Within r²SCAN+rVV10, C₃₂H₃₀Cl₄N₄O₄ in No. 2 is found to have a heat of formation of -0.16 eV/atom.
Within r2SCAN meta-GGA, Sc₄ZrRh in No. 123 is found to have a heat of formation of -0.30 eV/atom.
TlSnVCl₆ in No. 149 was studied in r²SCAN+U+rVV10, where its heat of formation equals -1.26 eV/atom.
Within r2SCAN meta-GGA, BaPtRhO6 in P312 is found to have a heat of formation of -1.23 eV/atom.
Ga2Se2S in Imm2 was studied in r²SCAN+rVV10, where its heat of formation equals -0.73 eV/atom.
Co₂GaGe₂ in No. 15 was studied in r2SCAN meta-GGA, where its heat of formation equals 0.01 eV/atom.
Li₆CuO₄ in No. 137 was studied in r2SCAN meta-GGA, where its heat of formation equals -1.73 eV/atom.
BaGaNbO₅ in No. 15 was studied in r2SCAN meta-GGA, where its heat of formation equals -2.81 eV/atom.